tungsten diarsenide (WAs2) (I4/mmm) was studied in PBE+D3(BJ) (remark: doubtful: it relaxed to a cell whose proportions differ from the given one's by over 8%), where its density of states within about 0.2 eV of the Fermi level equals 0.613 states/eV per atom, its mean Fermi velocity equals 5.390 10⁵ m/s, its elastic constant C11 equals 193.3 GPa, its elastic constant C12 equals 71.30 GPa, its elastic constant C13 equals 88.53 GPa and its elastic constant C33 equals 78.18 GPa.

Within PET-MAD-S 1.6 (machine-learned potential), wurtzite indium(III) arsenide (P6_3mc) is found to have a lowest optical phonon at the zone centre (negative if imaginary) of 48.78 cm⁻¹.

Fe2Mn3SiC (Cmcm) was studied in PBE, where its lattice constant a equals 9.962 Å, its lattice constant b equals 7.796 Å and its lattice constant c equals 7.412 Å.

Hf5Te4 (I4/m) (on the lattice of Ti5Te4) was studied in r²SCAN, where its density of states within about 0.2 eV of the Fermi level equals 0.447 states/eV per atom.